Calculated properties

GFN1-xTB (tight binding) predicts that ordered Sn₀.₂₅Ge₀.₃₇₅Si₀.₃₇₅ (Cm, No. 8) (+2% uniaxial strain along [100], other dimensions held) has an energy relative to the unstrained cell of 3.907 meV/atom and a uniaxial stress, positive in tension of 2.422 GPa.